According to RPBE on r²SCAN geometries, Sb migration by the vacancy mechanism in AuAl2 (Fm-3m) (on Al's site, paired with a vacancy of Al, rich limits set by the pure elements or spontaneous vacancies, ignoring other compounds) (remark: the same calculation in r2SCAN missed its lab check; diffusion in real samples may be far faster) has an Ea for diffusion, equilibrium cv, Au-rich of 1.28 eV and an Ea for diffusion, equilibrium cv, Al-rich of 1.90 eV.
At the RPBE on r²SCAN geometries level, vacancy-mediated migration of gold in TiB2 (#191) (Ti-site species + V_Ti pair, chemical-potential range cut off by elemental precipitation or spontaneous vacancies, stability against other compounds not imposed) (remark: the same calculation in r2SCAN missed its lab check; may not be converged with the cell's size; an upper bound; diffusion in real samples may be far faster) shows an Ea for diffusion, equilibrium cv, Ti-rich of 9.43 eV and an Ea for diffusion, equilibrium cv, B-rich of 6.32 eV.